compound, space group, system, method, remark, substitution energy E_sub [eV]
In₃GaN₄, No. 6, "Al substituting for Ga, 1 in 4", PET-OMat-S (machine-learned potential), -, -1.7
Sc₂AlN₃, No. 71, "Sn substituting for Sc, 1 in 10", DFT-LDA, doubtful: it includes the strain energy of another functional's geometry, 5.5
Cu₆GaSn, No. 187, "Zn substituting for Ga, 1 in 6", PET-OMAD-S (machine-learned potential), -, 0.1
Sn₄S₃Se₅, No. 6, "Bi substituting for S (site 1 of 3), 1 in 6", r2SCAN+D3(BJ), doubtful, 1.7
WNb₂, No. 164, "Ta substituting for W, under +1% of biaxial strain in the (0001) plane ({111} on the underlying cubic axes), 1 in 9", PET-OMat-S (machine-learned potential), -, 0.0
GaSe, -, "As substituting for Se in a sheet, 1 in 18", r2SCAN meta-GGA, doubtful: it includes the strain energy of another functional's geometry, 1.8
Zn₆S₅Se, No. 156, "B substituting for Zn (site 2 of 6), 1 in 18", SevenNet-l3i5 (machine-learned potential), -, 2.1
LiAuTe, Fddd, "Mg substituting for Au, 1 in 8", DFT (PBE), -, -0.7
AgCuIn4, I422, "Pt substituting for Ag, 1 in 4", SevenNet-0 (machine-learned potential), -, -1.3
HfZrN₂, No. 123, "W substituting for Zr, under -0.8% of biaxial strain in the (001) plane, 1 in 8", DFT (PBEsol), -, 3.7
α2-Ti₃Ga, -, "Al substituting for Ga, 1 in 6", r2SCAN+rVV10, -, 0.3
rock-salt CaSe, -, "Bi substituting for Ca, 1 in 16", DFT-LDA, doubtful, 5.2
GaAl₃As₄, No. 164, "Cd substituting for Al (site 2 of 2), 1 in 12", SevenNet-0 (machine-learned potential), -, 0.6
CuBrI, No. 115, "Te substituting for Br, 1 in 8", rVV10, doubtful: it includes the strain energy of another functional's geometry, 1.2
Ti₂NbN₃, No. 139, "Mo substituting for Nb, 1 in 5", DFT (PBE), doubtful: it includes the strain energy of another functional's geometry, 1.6
Ca₄In₂N, No. 141, "Se substituting for N, 1 in 4", PET-OMAD-S (machine-learned potential), -, -0.1
MoFePt₂Sn₂, No. 160, "Pb substituting for Pt (next to 3 Fe, 1 Mo and 4 Sn), 1 in 8", DFT (PBE), -, 3.5
Ba₅Si₃, No. 130, "La substituting for Ba (13-fold site), 1 in 20", SevenNet-0 (machine-learned potential), -, 0.0
InGaAlN₃, No. 156, "Cd substituting for In (site 1 of 2), 1 in 6", DFT-LDA, doubtful: it includes the strain energy of another functional's geometry, 1.8
SbVS₄, No. 187, "Mo substituting for vanadium, 1 in 4", DFT-LDA, doubtful: it includes the strain energy of another functional's geometry, 0.1
WMoS₂Se₂, No. 187, "Bi substituting for Mo, 1 in 4", optB88-vdW, -, 5.7
InGaTe₂, No. 166, "Pb substituting for In, 1 in 13", PET-MAD-S 1.6 (machine-learned potential), -, 0.0
WMoSe₂Te₂, No. 156, "vanadium substituting for W, 1 in 4", vdW-DF-cx, doubtful: it includes the strain energy of another functional's geometry, -0.7
CuZnO₂, No. 156, "F substituting for O (next to 3 Cu and 1 Zn), 1 in 18", DFT-LDA, doubtful: it includes the strain energy of another functional's geometry, -1.2
SiO₂, No. 182, "Ga substituting for Si, 1 in 12", DFT-LDA, doubtful: it includes the strain energy of another functional's geometry, 6.2
Sn₂PtS₄Se₂, No. 164, "P substituting for S (next to 3 Sn), 1 in 16", SevenNet-l3i5 (machine-learned potential), doubtful: it includes the strain energy of another functional's geometry, 1.6
Sn₂SiGe₃, No. 156, "Al substituting for Sn (next to 3 Ge and 1 Si), 1 in 8", r2SCAN meta-GGA, -, -0.1
Hf₄CN₂, No. 119, "As substituting for N (site 1 of 2), 1 in 10", DFT (PBE), doubtful: it includes the strain energy of another functional's geometry, 4.1
Ta₃NbS₈, -, "Cl substituting for S (next to 1 Nb and 2 Ta) in a sheet, 1 in 24", DFT (PBEsol), -, -0.7
Sc₃InAlN₅, No. 160, "Co substituting for Al, 1 in 4", DFT-LDA, -, 2.8
defect chalcopyrite CdAl₂Se₄, No. 82, "Au substituting for Cd, 1 in 5", r2SCAN meta-GGA, -, 2.3
MnNbO4, Cmmm, "Ru substituting for Nb, 1 in 6", DFT (PBEsol), -, 4.8